Calculated properties

## a 4-atom Al cluster on bare TiN(100), lowest form found, unreacted with the surface
RPBE results
remark: the same calculation in r2SCAN+rVV10 missed its lab check
average adatom–adatom binding energy per atom of the cluster, isolated-adatom reference (positive = attractive): 0.60 eV
energy to remove one atom from the cluster as an isolated adatom: 1.06 eV
per-atom energy with the bulk metal as zero: 0.46 eV
binding energy per atom relative to free atoms (positive = bound): 2.70 eV
ΔE of fission into supported clusters of size 2 and 2: 0.83 eV

## Cu 2-atom cluster on α-cristobalite SiO2(101) with 4.9 Cl per square nanometre, most stable structure located, not reacted with the substrate
r2SCAN+rVV10 results
remark: this method missed its lab check
average adatom–adatom binding energy per atom of the cluster, isolated-adatom reference (positive = attractive): 1.37 eV
energy to remove one atom from the cluster as an isolated adatom: 2.75 eV
per-atom energy with the bulk metal as zero: 2.47 eV
binding energy per atom relative to free atoms (positive = bound): 1.67 eV

## supported Ti_3 cluster on bare WC(0001), W-terminated, most stable structure located, not reacted with the substrate
PBEsol results
remark: the same calculation in r2SCAN+rVV10 missed its lab check
average adatom–adatom binding energy per atom of the cluster, isolated-adatom reference (positive = attractive): 0.40 eV
energy to remove one atom from the cluster as an isolated adatom: 1.00 eV
per-atom energy with the bulk metal as zero: 0.25 eV
binding energy per atom relative to free atoms (positive = bound): 5.57 eV

## W_4 adsorbed on pristine CoSi2(111) with an outermost Si-Co-Si trilayer, most stable structure located, not reacted with the substrate
RPBE results
remark: the same calculation in r2SCAN+rVV10 missed its lab check; rests on an intact structure that is metastable against reacting with the surface
average adatom–adatom binding energy per atom of the cluster, isolated-adatom reference (positive = attractive): -0.50 eV
energy to remove one atom from the cluster as an isolated adatom: 0.19 eV
per-atom energy with the bulk metal as zero: 1.29 eV
binding energy per atom relative to free atoms (positive = bound): 6.37 eV